DFT-r2SCAN predicts that oxygen vacancy in amorphous gallium–zinc oxide (Ga:Zn atomic ratio 1:5) (simulation cell of 150 atoms, sample ID 6) (remark: a learned potential made the glass; not checked against measurements) has an average energy across every O site after local relaxation only, relative to the most stable form found, +2 charge state of 1.64 eV.